Computed values

When O at a vacancy trap on the Ti sublattice of hexagonal Ti₃SiC₂ (titanium silicocarbide) (space group P6₃/mmc) (lowest-energy Ti site, O coordinated by 3 Ti, one Si atom moved from its own sublattice to the Ti sublattice) is calculated with PBEsol on rescaled r2SCAN geometries (remark: not checked against measurements; the lowest interstitial has a host atom off its site, which may take a high barrier to reach; the lone vacancy reconstructs, with one Si atom moved from its own site to a site of Ti), the binding energy of interstitial O to the vacancy (positive if they attract, without zero-point energy) is 1.31 eV and the binding energy of interstitial O to the vacancy (positive if they attract, with zero-point energy from r2SCAN) is 1.29 eV.